Compound & Symmetry & Case & Functional & Remark & Result & expt. \\
\hline
Pd3Ag2Sn & P2/m, monoclinic & - & r²SCAN+SOC & - & volume 17 Å3/atom & - \\
Mg2SSe & P3m1, trigonal & - & WC & doubtful: it includes the strain energy of another functional's geometry & energy relative to the R-3m phase 54.75 meV per atom & - \\
Ca2Rh3Sb & R-3m, rhombohedral & - & DFT (PBEsol) & - & density of states within about 0.2 eV of the Fermi energy 0.570 states/eV per atom; GH 51.83 GPa; aggregate Young's modulus Y (VRH) 136.1 GPa; elastic stiffness constant C11 195.4 GPa; elastic stiffness constant C12 67.30 GPa; elastic stiffness constant C13 86.89 GPa & - \\
CsCl-type RhAl & - & (111)-plane biaxial strain: +1% & DFT (LDA) & without LO-TO splitting & highest-frequency Γ mode without LO–TO splitting 304 cm⁻¹ & - \\
AlB3N4 & P-43m, cubic & - & DFT (LDA) & - & volume 7 Å3/atom & - \\
MgTiO3 & R32, rhombohedral & at the lattice parameters of MgHfO3 & WC & - & theoretical lowest direct band-gap energy E_dir 1.641 eV & unstrained MgTiO3 (geikielite, R-3): band gap 3.7 eV \\
KCl2 & I4/mmm, tetragonal & - & DFT (PBEsol) & - & theoretical E_gap 2.7 eV & - \\
GaSb & Cmc21, orthorhombic & - & DFT (r2SCAN) & - & a-axis length 4.321 Å; b 7.483 Å; unit-cell edge length c 7.130 Å; mass per unit volume 5.517 g cm⁻³; mean nearest-neighbor separation 2.652 Å; mean Sb–neighbor distance (4 nearest neighbors) 2.655 Å & GaSb (F-43m): density 5.6 g/cm³ (solid at its melting point) \\